Computed values

Cd₂SeTe (#156) ((0001)-plane biaxial strain: +1.5%) was studied in PBE, where its calculated smallest direct gap equals 0.174 eV.
BaAg₂Se₂ (#139) ((001)-plane biaxial strain: +2%) was studied in PBE+D4, where its calculated smallest direct gap equals 0.506 eV.
In the lab, unstrained NaCl (NaCl type, Fm-3m) shows a band gap of 8.5 eV. NaCl (-3% [111] uniaxial strain) was studied in GW (G0W0@PBE), where its calculated smallest direct gap equals 8.044 eV.
Within GW (G0W0@PBE), Mg₂ZnO₃ (#164) ((112̄0)-plane biaxial strain: +1%) is found to have a calculated smallest direct gap of 4.957 eV.
In₂TeSe (#8) (+3.38% shear, axes [001] and [010]) was studied in rev-vdW-DF2 (remark: doubtful: the gap is so narrow that the bands may be crossed or inverted), where its calculated smallest direct gap equals 0.079 eV.
Experiment gives GaP0.5As0.5 (alloy, F-43m) a smallest direct gap of 2.04 eV (polycrystal, 1e+17 carriers per cm³, 300 K, electroreflectance). Ga₂PAs (#8) (-3% biaxial strain parallel to (100), zero out-of-plane strain) was studied in r²SCAN, where its calculated smallest direct gap equals 1.706 eV.
HfSn₂S₅Se (#156) was studied in r2SCAN+D3(BJ), where its calculated smallest direct gap equals 1.605 eV.
Within GW (G0W0@PBE), Li₅SbO₅ (#12) (+3% [001] uniaxial strain) is found to have a calculated smallest direct gap of 5.568 eV.
cubic perovskite PbZrO₃ was studied in PBE, where its calculated smallest direct gap equals 2.345 eV.
Within HSE06@PBE, MgCdAs₂O₇ (#5) is found to have a calculated smallest direct gap of 4.375 eV.
InSc₃O₆ (#6) was studied in PBEsol, where its calculated smallest direct gap equals 2.743 eV.
S (#154) was studied in SCAN, where its calculated smallest direct gap equals 2.514 eV.